According to r2SCAN shifted to the HSE06 gap, rhombohedral CaAl2GeO6 [R-3] has a refractive index at 589 nm (E ⊥ c) of 1.71 and an index of refraction along c at a wavelength of 589 nm of 1.70. According to r2SCAN+U, triclinic CoVO3 [P-1] has a V/N of 10.1 Å3/atom. At the r2SCAN+U level, triclinic SrCuW2O8 [P-1] shows a mean local plus induced spin moment per Cu atom of 1 μB. According to r2SCAN shifted to the HSE06 gap, rhombohedral CdHf(BO3)2 [R-3] has a refractive index at 589 nm (E ⊥ c) of 1.88 and an index of refraction along c at a wavelength of 589 nm of 1.80. According to r2SCAN+rVV10, RbAcSnS4 [P21/m] has a conduction-band density-of-states effective mass of 0.99 m_e, a conduction band effective density of states N_c at 300 K of 2.5e+19 cm^-3, a ΔE to next CB of 0.10 eV, a hole effective mass m_p* of 0.75 m_e, a hole DOS effective mass of 2.0 m_e and an effective density of states in the valence band at 300 K of 6.9e+19 cm^-3. According to r2SCAN, monoclinic Ti2VMo6 [C2/m] has a magnetic moment on the titanium atom of 0.09 μB and a magnetic moment on the vanadium atom of 0.49 μB. At the r2SCAN+rVV10 shifted to the HSE06 gap level, triclinic C26H28CoN6O8 [P-1] shows a refractive index in the long-wavelength limit of 1.73, a high-frequency dielectric constant ε_∞ of 2.98, a real refractive index (589 nm) of 1.77, a zero-frequency electronic birefringence Δn(0) of 0.287, an optical birefringence at 589 nm of 0.326 and a constringence of 23. At the r2SCAN level, Pb [Im-3m] shows an optical reflectivity R at 450 nm of 71 %, an optical reflectivity R at 550 nm of 65 %, an optical reflectivity R at 633 nm of 74 % and an optical reflectivity R at 650 nm of 76 %.